* cubic UAuCu4 (F-43m), neutral Au-on-U antisite, 24-atom host supercell, chemical potentials taken from the elemental phases: DFT-r2SCAN (remark: not the ground state; doubtful: it includes the strain energy of another functional's geometry) defect formation energy -1.26 eV